Calculated properties

Crystal & Space group & Case & Theory & Density of states within about 0.2 eV of the Fermi level [states/eV per atom] \\
\hline
NiAuSn2 & P-3m1, no. 164 & (11-20) face, 8.4 Å film & r2SCAN & 0.681 \\
PdNiGe2 & Pmn21, no. 31 & (010) face, 11.2 Å film & r2SCAN & 0.421 \\